Calculated properties

Crystal & Case & Functional & Remark & Result \\
\hline
bare Si(100) in the p(2×2) buckled-dimer reconstruction & Cl atom (in ClH2Si; bonded to Si) of reacted SiH2Cl2 (split into ClH2Si (on Si) and Cl (on Si)), coverage 0.85 per nm² & HSE06 ΔSCF on r2SCAN+rVV10 geometries & its lab check passed, but had no case like this; other products may be lower & binding energy Eb of the chlorine 2p3/2 level with respect to the vacuum level of the surface without adsorbates (calibrated to one measured line) 204.60 eV \\
α-cristobalite SiO2(101) with 4.9 single silanols per nm² & Cl atom (in C3H7Cl2HfO; bonded to Hf; accepting an H bond from O; one of 2 alike) of the adsorbed product of the step O-HfCl3* + iPrOH → O-HfCl2(OiPr)* + HCl (earlier: HfCl4 binds at O-H and loses Cl as HCl), coverage 0.61 per nm² & r2SCAN ΔSCF on r2SCAN+rVV10 geometries & its lab check passed, but had no case like this; the product may have lower forms & binding energy Eb of the chlorine 2p3/2 level with respect to the vacuum level of the surface without adsorbates (calibrated to one measured line) 204.76 eV \\
bare Mo(110) & Cl atom (bonded to 3 Mo of the surface) of reacted AlMe2Cl (split into C2H6Al (on Mo) and Cl (on Mo)), coverage 0.89 per nm² & r2SCAN ΔSCF on r2SCAN+rVV10 geometries & its lab check passed, but had no case like this; other products may be lower & Cl 2p3/2 BE (vs. EF, one-point calibration to experiment) 199.43 eV \\
0.25 ML O(hcp)/Ru(0001)-(2×2) & Cl atom (in Cl4Mo; bonded to Mo) of reacted MoCl5 (split into Cl4Mo (on Ru) and Cl (on Ru)), coverage 0.99 per nm² & r2SCAN ΔSCF on r2SCAN+rVV10 geometries & its lab check passed, but had no case like this; other products may be lower & Cl 2p3/2 BE (vs. EF, one-point calibration to experiment) 197.33 eV \\
bare (111)-oriented iridium surface & Cl atom (in BCl2; bonded to B, and to Ir of the surface) of reacted BCl3 (split into BCl2 (on Ir) and Cl (on Ir)), coverage 0.98 per nm² & PBEsol ΔSCF on r2SCAN+rVV10 geometries & its lab check passed, but had no case like this; other products may be lower & Cl 2p3/2 BE (vs. EF, one-point calibration to experiment) 199.20 eV \\
NH₂/NH-terminated a-Si₃N₄ (4.3 NH₂ nm⁻², 4.3 NH nm⁻²) & Cl atom (in Cl3Hf; bonded to Hf; one of 3 alike) of the adsorbed product of the step N-H* + HfCl4 → N-HfCl3* + HCl, coverage 0.86 per nm² & PBEsol ΔSCF on r2SCAN+rVV10 geometries & its lab check passed, but had no case like this; one small patch, and a learned potential made the glass; the surface is metastable, as it has a lower form; the product may have lower forms & binding energy Eb of the chlorine 2p3/2 level with respect to the vacuum level of the surface without adsorbates (calibrated to one measured line) 202.62 eV \\
bare (110)-oriented surface of rutile-structured TiO₂ & Cl atom (in ClMoO2; bonded to Mo, and to Ti of the surface) of the adsorbed product of the step MoO2Cl2 → MoO2Cl* + Cl*, coverage 0.87 per nm² & PBEsol ΔSCF on r2SCAN+rVV10 geometries & its lab check passed, but had no case like this; the product may have lower forms & binding energy Eb of the chlorine 2p3/2 level with respect to the vacuum level of the surface without adsorbates (calibrated to one measured line) 204.41 eV \\
bare, unpassivated (1̄11) surface of the monoclinic polymorph of HfO₂ & Cl atom (bonded to 2 Hf of the surface) of reacted SiCl4 (split into Cl3Si (on Hf and O) and Cl (on Hf)), coverage 0.76 per nm² & r2SCAN ΔSCF on r2SCAN+rVV10 geometries & its lab check passed, but had no case like this; other products may be lower & binding energy Eb of the chlorine 2p3/2 level with respect to the vacuum level of the surface without adsorbates (calibrated to one measured line) 203.48 eV \\
amorphous Al2O3 with 7.2 F per nm² & Cl atom (bonded to 2 Al of the surface) of reacted HfCl4 (split into Cl3Hf (on F and O) and Cl (on Al)), coverage 0.90 per nm² & HSE06 ΔSCF on r2SCAN+rVV10 geometries & its lab check passed, but had no case like this; one small patch, and a learned potential made the glass; the surface is metastable, as it has a lower form; other products may be lower & binding energy Eb of the chlorine 2p3/2 level with respect to the vacuum level of the surface without adsorbates (calibrated to one measured line) 205.80 eV \\
bare Cu(111) & Cl atom (in ClZn; bonded to Zn) of reacted ZnCl2 (split into ClZn (on Cu) and Cl (on Cu)), coverage 1.14 per nm² & RPBE ΔSCF on r2SCAN+rVV10 geometries & its lab check passed, but had no case like this; other products may be lower; a charge-transfer final state, so the main line may lie higher & Cl 2p3/2 BE (vs. EF, one-point calibration to experiment) 197.80 eV \\
clean (110) surface of NiAl & Cl atom (bonded to Ta) of intact adsorbed TaCl5, coverage 1.08 per nm² & PBEsol ΔSCF on r2SCAN+rVV10 geometries & its lab check passed, but had no case like this; a charge-transfer final state, so the main line may lie higher & Cl 2p3/2 BE (vs. EF, one-point calibration to experiment) 197.76 eV \\
amorphous InGaZnO₄ with 6.9 OH groups/nm² & Cl atom (bonded to Si; one of 2 alike) of intact adsorbed Si2Cl6, coverage 0.86 per nm² & PBEsol ΔSCF on r2SCAN+rVV10 geometries & its lab check passed, but had no case like this; one small patch, and a learned potential made the glass; the surface is metastable, as it has a lower form; at best metastable, as a reacted form is lower; a bond of the surface opens & binding energy Eb of the chlorine 2p3/2 level with respect to the vacuum level of the surface without adsorbates (calibrated to one measured line) 204.41 eV \\